crystal, system, functional, remark, result
α-cristobalite SiO2(101) with 4.9 Si-H per nm², "etch step (*O)3SiH + HF(g) + NH3(g) → (*O)2SiHF + *OH + NH3(g) (HF breaking the Si-O back bond, with NH3 as the proton's relay), cell area 1.63 nm²", RPBE//r2SCAN+rVV10, not checked against measurements; a better way to the gas may need less, E_des of the gaseous product 0.24 eV
"hydroxylated monoclinic HfO2(-111), with 2.3 terminal OH and 2.3 bridging OH per nm²", "reaction O-H* + GaEt3 → O-GaEt2* + C2H6 (first ligand exchange), 1.31 nm² cell", ωB97M-V//r2SCAN+rVV10, not checked against measurements; includes a rearrangement after desorption; other bonds change too, energy required to desorb the gaseous product -0.68 eV
OH-terminated 4H-SiC(0001) (one OH per surface Si atom), "etch step (*C)3Si(OH) + H2O(g) + H2O(g) → (*C)2Si(OH)2 + *CH + H2O(g) (H2O breaking the Si-C back bond, with a second H2O as the proton's relay), cell area 0.98 nm²", r2SCAN+rVV10, not checked against measurements; a better way to the gas may need less; on the hexagonally stacked one of this polytype's two terraces, E_des of the gaseous product 0.55 eV
amorphous Al2O3 (7.2 OH per nm²) with Mo(NMe2)4 chemisorbed at a surface O-H site as O-Mo(NMe2)3* after loss of one dimethylamine molecule, "reaction Mo(NMe2)3* + H2 → MoH(NMe2)2* + HNMe2, surface cell area 1.11 nm²", optB88-vdW//r2SCAN+rVV10, not checked against measurements; one patch of a glass that a learned potential made; the path was followed in a higher electronic state; the precursor's own reaction is doubtful; the slab has a lower form, energy of desorption of the volatile product 1.56 eV
Cl-covered Si(110), "reaction GeH4(g) + Cl* → GeH3* + HCl(g) (exchange with a surface group; the two bonds swap partners) at a surface Si atom, 1.25 nm² cell", RPBE//r2SCAN+rVV10, not checked against measurements; includes a rearrangement after desorption; includes the strain of a crowded layer, energy required to desorb the gaseous product -3.17 eV
Ta(110) whose terrace holds 3.3 Br atoms per nm², "etch step *TaBr3 + *Br → TaBr4(g) (the Ta is an adatom, and takes Br from the terrace), 1.23 nm² supercell", rev-vdW-DF2//r2SCAN+rVV10, not checked against measurements; its electronic state is in doubt; the open-shell product is less sure, E_des(product) 4.68 eV
β-Si3N4(0001) terminated with 6.0 NH2 and 6.0 NH groups per nm², "reaction N-H* + Sn(NMe2)4 → N-Sn(NMe2)3* + HNMe2 (first ligand exchange), 1.50 nm² supercell", r2SCAN+rVV10, not checked against measurements; includes a rearrangement after desorption, energy required to desorb the gaseous product -0.27 eV
H/Ge(100)-(2×1) with H-Ge-Ge-H dimers, "etch step (*Ge)GeF3 + HCl(g) → *GeH + GeClF3(g) (HCl breaking the last Ge-Ge back bond; once the site has reacted with 2 HF), cell area 1.28 nm²", RPBE//r2SCAN+rVV10, not checked against measurements; a better way to the gas may need less; may include the relief of strain in an etched pit; other bonds change too, E_des of the gaseous product -0.28 eV
clean TiO2(110) (rutile), "etch step *OH + *OH → *O + H2O(g) (H2O forming from OH and a neighbouring OH; once the site has reacted with 2 HBr), 1.15 nm² supercell", r2SCAN+rVV10, not checked against measurements; a better way to the gas may need less; sensitive to the slab's thickness, E_des(product) 1.77 eV
hydrogen-passivated Si0.5Ge0.5(100)-2×1 surface with a single H bonded to every dimer atom, "etch step (*Ge)2(*SiH)GeH + Cl(g) → (*Ge)2(*SiH)Ge• + HCl(g) (Cl• taking H), cell area 1.22 nm²", RPBE//r2SCAN+rVV10, not checked against measurements; one random arrangement of the alloy, E_des of the gaseous product -0.08 eV
"Cl-covered Si(001)-2×1, with one P atom just under the site", "reaction GeH4(g) + Cl* → H* + GeH3Cl(g) (exchange with a surface group; the two bonds swap partners) at a surface Si atom, 2.36 nm² cell", HSE06-D3(BJ)//r2SCAN+rVV10, not checked against measurements; includes a rearrangement after desorption; its electronic state is in doubt, energy required to desorb the gaseous product -0.02 eV